{"compound": "Rb₂AsPS₄", "space_group": "#1", "method": "MS2", "remark": "doubtful: it includes the strain energy of another functional's geometry", "ΔH_mix relative to RbAsS₂ (Cc) and RbPS₂ (Cc) [meV atom⁻¹]": -2.569}